fluorinated bixbyite In2O3(111), with 3.4 bridging F per nm², etch step *InF2 + *O + HF(g) + H2O(g) → *InF2-F + *O-H + H2O(g) (HF splitting its H-F bond over InF2 and O, with H2O as the proton's relay), 1.78 nm² cell
functional: r2SCAN+rVV10
remark: not checked against measurements; no saddle was found; the barrier from the intact adsorbed state is unknown
activation barrier (from the start of the path): 0.00 eV
overall barrier (largest rise from any state to a later one, desorption included): 0.63 eV

one Xe atom on free-standing monolayer h-BN with a 16-atom hole (four rings, fused as in pyrene) whose 10 rim atoms each carry one H, the two faces of the relaxed defect are inequivalent, one labelled upper
functional: HSE06-D3(BJ) on r2SCAN+rVV10 geometries
remark: r2SCAN+rVV10 missed its lab check on the few such cases measured
adsorption energy (in its physisorption well on the upper side, negative if bound): -0.212 eV

F_O in the TiN(001)–m-HfO2(010)–TiN(001) capacitor stack with 3.7 surplus O per nm², in monoclinic HfO2, 4.7 Å from the outermost electrode layer at interface 1, site with 3 Hf nearest neighbours, areal density 9.4×10¹³ cm⁻²
functional: DFT-HSE06
remark: one site in one model; the charge is unsure
charge state at the electrode's Fermi level: 1 e

amorphous In-Ga-O with In:Ga = 3:1, O atom (neighbours Ga at 1.86 Å (which has 5 O), Ga at 1.87 Å (5 O), In at 2.18 Å (5 O); 3.97 Å from the defect) at interstitial H (charge -1; as H on metal; nearest metals In at 1.8 Å, In at 1.9 Å, Ga at 2.8 Å, In at 3.1 Å and In at 3.4 Å)
functional: r2SCAN ΔSCF
remark: not checked against measurements; a learned potential made the glass; usually not the lowest form at this charge; without the cell's charged background, about 0.2 eV higher per unit of positive charge
core-level O 1s binding-energy shift (relative to its element's mean in the defect-free film): 0.25 eV

amorphous InGaZnO_x (In/Ga/Zn molar ratio 3/2/1), O atom (bonded to 3 In and 1 Ga; 2.59 Å from the defect) at interstitial H (charge -1; as a hydroxyl; nearest metals In at 2.6 Å, Ga at 2.6 Å, In at 2.6 Å, In at 2.6 Å and Ga at 2.9 Å)
functional: DFT-r2SCAN
remark: not checked against measurements; a learned potential made the glass; it may ionize in a larger cell; metals trap two of the electrons, and in HSE06 such forms are almost never as stable as charge +1; without the cell's charged background, about 0.2 eV higher per unit of positive charge; with the core hole its sign may differ
initial-state O 1s binding-energy shift (relative to its element's mean in the defect-free film): -0.31 eV
initial-state O 1s binding-energy shift (relative to the same atom without the defect): 0.12 eV

near-surface C out-diffusion in W(100), areal density 1.2 C atoms/nm², from the strongest binding site no more than 2.15 Å below the surface to the strongest one on it
functional: rev-vdW-DF2 + harmonic transition-state theory
remark: this method missed its lab check
log10 of the rate constant in s⁻¹ (200 °C): 6.4
log10 of the rate constant in s⁻¹ (300 °C): 7.6
log10 of the rate constant in s⁻¹ (400 °C): 8.5

HCOOH* → CHOH* + O* step on ruthenium(10-15) carrying 1.2 preadsorbed 1,3-cyclohexadiene (chd) molecules per nm², 1.69 nm² cell, chd: 1,3-cyclohexadiene
functional: r2SCAN+rVV10//rev-vdW-DF2
remark: the same calculation in rev-vdW-DF2 missed its lab check on clean surfaces' barriers
activation barrier from the adsorbed reactant: 0.72 eV
reverse activation barrier from the separately adsorbed products: 1.61 eV

H-covered Ge(001)-2×1, reaction CH3(g) + H* → CH4(g) (abstraction by a radical) at a surface Ge atom, 2.56 nm² cell
functional: r2SCAN+rVV10
C-H distance at the transition state (a bond that the reaction forms): 2.04 Å
Ge-H distance at the transition state (a bond that the reaction breaks): 1.57 Å
lower bound on the transition state's imaginary frequency: 137 cm-1

near-interface V_Si for HfO2/SiO2 on Si0.75Ge0.25(001) with the in-plane lattice constant of Si, 1.6 Å from interface 4 on the Si0.75Ge0.25 side, lower Si0.75Ge0.25 (001) abutting SiO2, 4×Si coordination
functional: DFT-r2SCAN
remark: one site in one model; includes a wider rearrangement of the stack; not converged with the cell's size; the same calculation in HSE06 missed its lab check
effective correlation energy U (charge -1): 0.48 eV

oxygen vacancy near the Al2SiO5/GaN(0001) interface, 0.8 Å into the amorphous Al2SiO5 from interface 1, the Ga face, (0001), of GaN against Al2SiO5, total charge 0, reaction: the O vacancy + H2 → 2 H on its cations
functional: HISS
remark: one path at one site in one model; the reactants have a lower arrangement; not checked against measurements
forward barrier: 0.39 eV
reaction energy (final less initial state): -0.90 eV

H-covered Si0.5Ge0.5(100) surface (2×1, 1 H on each dimer atom), etch step (*Ge)(*GeH)(*Si)Si(OH) + H2O(g) + H2O(g) → (*Ge)(*Si)Si(OH)2 + *GeH2 + H2O(g) (H2O breaking the Si-Ge dimer bond, with a second H2O as the proton's relay), reactant geometry at Si: r(Si–O) = 1.66, r(Si–Si) = 2.36, r(Si–Ge) = 2.40 and 2.46 Å, scissile bond 2.46 Å, A_cell = 1.22 nm²
functional: rev-vdW-DF2//r2SCAN+rVV10
remark: r2SCAN+rVV10 missed its lab check on barriers; one random arrangement of the alloy; the saddle may be that of another motion
activation barrier (from the adsorbed state): 0.91 eV
transition-state energy (relative to the separated reactants): 0.06 eV
reverse barrier (from the adsorbed products): 1.16 eV

rutile SnO2 in No. 136, Nb_Sn–In_Sn pair, charge +1, spin 1/2, about Cs symmetry, nucleus: Nb with 6 O at 1.90 to 2.05 Å, part of the defect, 5.02 Å from the atom with the most spin
functional: DFT-HSE06
remark: transition-metal guests' couplings missed their lab check
principal ⁹³Nb hyperfine value (smallest in size): 0.15 MHz
principal ⁹³Nb hyperfine value (middle in size): -0.24 MHz
principal ⁹³Nb hyperfine value (largest in size): -0.28 MHz
core-polarization part of the isotropic ⁹³Nb hyperfine coupling: 0.01 MHz

β-Si3N4(0001) (6.0 NH2/nm², 6.0 NH/nm²), Cl atom (in Cl4Si2; bonded to Si; one of 4 alike) of the adsorbed product of the step N-Si(SiCl3)Cl2* + H → N-Si(SiCl3)Cl* + HCl (earlier: Si2Cl6 binds at N-H and loses Cl as HCl; SiCl3 = trichlorosilyl), 0.67 nm⁻² coverage
functional: PBEsol ΔSCF on r2SCAN+rVV10 geometries
remark: not checked against measurements; the product may have lower forms
core-level Cl 2p3/2 binding-energy shift (relative to Cl bonded to Si in gaseous Si2Cl6): -2.01 eV

wurtzite ZnO in No. 186, Sn_Zn–Mg_Zn pair, charge +1, spin 1/2, about Cs symmetry, nucleus: O with 1 Mg at 2.02 Å, 1 Sn at 2.02 Å and 2 Zn at 2.05 Å, 2.02 Å from the atom with the most spin
functional: DFT-HSE06
remark: probably depends on the cell's size
isotropic ¹⁷O hyperfine coupling a: -135 MHz
axial ¹⁷O hyperfine coupling b (A∥ = a + 2b): -10.7 MHz
quadrupole coupling eQVzz/h of ¹⁷O: -3.16 MHz
field-gradient asymmetry η: 0.72
net spin on the atom (in its Voronoi cell): 0.080 electrons
net s spin on the atom (in its PAW sphere): 0.015 electrons

bare Ta(110), reaction AlMe2* → AlMe* + Me* (further dissociation; following AlMe3 → AlMe2* + Me*; the grafted Al is bonded to four Ta of the surface), 1.23 nm² cell
functional: r2SCAN+rVV10
zero-point correction to the activation barrier (from the start of the path): 0.02 eV

gaseous CrO2(OEt)2⁺, doublet, cation of: diethoxodioxochromium
functional: ωB97X-D3(BJ)
remark: the ion is at best metastable
lowest Hirshfeld spin population on one ethoxo ligand: 0.00
highest Hirshfeld spin population on one ethoxo ligand: 0.96